DFT results

Q: What does r2SCAN+rVV10 give for the ligand transfer F* + GeCl4 → Cl* + GeFCl3, which hands Cl to a top Hf atom (originally bonded to 5 F and 3 O) on fluorinated monoclinic HfO2(-111), with 18.3 F per nm² (1.31 nm² cell) (remark: the starting site has a lower form; the surface is metastable, as it has a lower form)?
A: The TS Bader partial charge on the reacting Hf atom is 2.80 e, the TS Bader partial charge on the reacting F atom is -0.74 e, the TS Bader partial charge on the reacting Ge atom is 2.09 e and the TS Bader partial charge on the reacting Cl atom is -0.60 e.

Q: What does r2SCAN+rVV10 give for the reaction Zr-O-H* + HfCl4 → Zr-O-HfCl3* + HCl (next cycle's ligand exchange; following O-H* + ZrCl4 → O-ZrCl3* + HCl and then O-ZrCl3* + H2O → O-ZrCl2(OH)* + HCl and then O-ZrCl2(OH)* + H2O → O-ZrCl(OH)2* + HCl and then O-ZrCl(OH)2* + H2O → O-Zr(OH)3* + HCl; the grafted Zr is bonded to one O and one OH of the surface) on hydroxylated (101) surface of α-cristobalite SiO2, 4.9 OH nm⁻², all single silanols (A = 1.63 nm² per surface cell)?
A: The QTAIM (Bader) charge of the reacting Hf atom at the transition state is 2.55 e and the QTAIM (Bader) charge of the reacting Cl atom at the transition state is -0.38 e.

Task: estimate the r2SCAN+rVV10 result for the reaction HfCl4 → HfCl3* + Cl* on bare ruthenium(10-10) (A = 0.92 nm² per cell) (remark: r2SCAN+rVV10's magnetism here may be an artefact).
Answer: partial charge of the reacting Hf atom at the transition state from Bader analysis 1.99 e and partial charge of the reacting Cl atom at the transition state from Bader analysis -0.55 e